Calculated properties

When InAlNSb (space group P3m1) is calculated with DFT-PBE (remark: doubtful), the mean Fermi speed is 4.031 10⁵ m/s.
We ran DFT (LDA) on hcp metallic rhodium (space group No. 194) (remark: doubtful) and found that its mean Fermi speed is 3.898 10⁵ m/s.
We ran DFT-PBE on PdAu (space group R-3m) and found that its mean Fermi speed is 5.144 10⁵ m/s.
When palladium monoselenide (space group No. 194) is calculated with PW91 (remark: doubtful), the mean Fermi speed is 4.643 10⁵ m/s.
When L11 CuNi (space group R-3m) is calculated with DFT-PBEsol, the mean Fermi speed is 3.467 10⁵ m/s.
We ran DFT-PBEsol on B2 PdCu (space group Pm-3m) and found that its mean Fermi speed is 3.764 10⁵ m/s.
We ran DFT (r2SCAN) on titanium(II) sulfide (space group No. 187) and found that its mean Fermi speed is 2.420 10⁵ m/s.
When FePtNi2 (space group No. 47) is calculated with DFT (LDA), the mean Fermi speed is 2.506 10⁵ m/s, the spin polarization P close to the Fermi level is -40.51 %, the G_Hill is 92.39 GPa, the Young's modulus (Voigt–Reuss–Hill average) is 246.6 GPa, the largest local magnetic moment (spin contribution) is 2.645 μ_B and the Hill-averaged Poisson ratio is 0.335.
We ran PBE+D3(BJ) on Janus PtSSe (space group No. 156) and found that its mean Fermi speed is 4.056 10⁵ m/s.
We ran DFT-PBEsol on AuCu3-type ScIn3 (space group No. 221) (remark: doubtful) and found that its mean Fermi speed is 5.948 10⁵ m/s.
When L12-ordered Au3Cu is calculated with DFT-PBEsol (remark: doubtful), the mean Fermi speed is 8.190 10⁵ m/s.
We ran DFT (r2SCAN) on AgCuAl2 (space group No. 99) (remark: doubtful) and found that its mean Fermi speed is 7.963 10⁵ m/s.
When Li2CaSi (space group P4/mmm) is calculated with DFT-PBE, the mean Fermi speed is 3.682 10⁵ m/s.
We ran DFT-PBE on L12 Ni3Pt (remark: doubtful) and found that its mean Fermi speed is 2.486 10⁵ m/s.
When ordered Ta0.5Nb0.5Tc (space group No. 225) is calculated with DFT-PBEsol, the mean Fermi speed is 5.163 10⁵ m/s.
We ran DFT (LDA) on InGaNAs (space group No. 160) (remark: doubtful) and found that its mean Fermi speed is 3.783 10⁵ m/s.